hexagonal C(0001)/orthorhombic V2B3(111) by r2SCAN+rVV10 -> work of separation 0.45 J m⁻², minimum atom–atom distance between film and substrate 2.49 Å, ΔΦ (C relative to V2B3) -0.56 eV
tetragonal CuAl2(110)/cubic YSe(100) by r2SCAN+rVV10 -> work of separation 1.60 J m⁻², minimum atom–atom distance between film and substrate 2.67 Å, ΔΦ (CuAl2 relative to YSe) 1.77 eV
hexagonal InN(10-10)/tetragonal LiOH(001) by r2SCAN+rVV10 -> work of separation 0.97 J m⁻², minimum atom–atom distance between film and substrate 1.61 Å, interface dipole barrier 2.84 eV
tetragonal Y2BiO2(001)/tetragonal Ta2Ni(211) by r2SCAN+rVV10 -> work of separation 2.78 J m⁻², minimum atom–atom distance between film and substrate 2.61 Å, ΔΦ (Y2BiO2 relative to Ta2Ni) 0.30 eV
Pm-3m ZrRu(100) on Pm-3m YZn(100) by r2SCAN+rVV10 -> work of separation 4.20 J m⁻², minimum atom–atom distance between film and substrate 2.47 Å, ΔΦ (ZrRu relative to YZn) -0.22 eV
orthorhombic ScGe(010)/rhombohedral BaTiO3(11-20) by r2SCAN+rVV10 (remark: this method failed a lab check: work of separation) -> work of separation 1.49 J m⁻²
TiN(001) on TaN-ended Ta2N(10−11) (ε-Fe2N structure) by r2SCAN+rVV10 -> work of separation 1.79 J m⁻², adhesion energy W_ad (capped at twice the metal's surface energy) 1.79 J m⁻², angle of contact 90 deg, equilibrium interfacial distance d_0 2.10 Å
hexagonal Nb4AlC3(0001)/orthorhombic PtO2(110) by r2SCAN+rVV10 (remark: this method failed a lab check: work of separation) -> work of separation 5.09 J m⁻²
Amm2 BaTiO3(010) on Pnma LaScO3(100) by r2SCAN+rVV10 -> work of separation 2.77 J m⁻², minimum atom–atom distance between film and substrate 1.99 Å, interface dipole barrier 0.09 eV
tetragonal Cu2ZnSnSe4(100)/tetragonal Ba4As2O(001) by r2SCAN+rVV10 -> work of separation 1.14 J m⁻², minimum atom–atom distance between film and substrate 2.42 Å, interface dipole barrier 1.43 eV
cubic YH2(110)/α-BiNbO4(010) by r2SCAN+rVV10 (remark: this method failed a lab check: work of separation) -> work of separation 1.83 J m⁻²
enargite Cu3AsS4(010)/cubic Cs2TeCl6(111) by r2SCAN+rVV10 -> work of separation 0.29 J m⁻², minimum atom–atom distance between film and substrate 2.79 Å, interface dipole barrier 0.80 eV
Cmcm TiSi2(010) on Imma Zn2SnO4(100) [spinel (110)] by r2SCAN+rVV10 (remark: this method failed a lab check: work of separation) -> work of separation 2.24 J m⁻²
rhombohedral NiS(11-20)/cubic TaC(100) by r2SCAN+rVV10 -> work of separation 2.08 J m⁻², minimum atom–atom distance between film and substrate 1.90 Å, ΔΦ (NiS relative to TaC) 2.08 eV
hcp Tl(0001)/TiO2(100) (P42/mnm) by r2SCAN+rVV10 (remark: this method failed a lab check: work of separation) -> work of separation 0.57 J m⁻²
tetragonal AlInAs2(100) [zincblende (110)]/monoclinic Gd3BiO3(100) by r2SCAN+rVV10 -> work of separation 1.42 J m⁻², minimum atom–atom distance between film and substrate 1.80 Å, interface dipole barrier 1.50 eV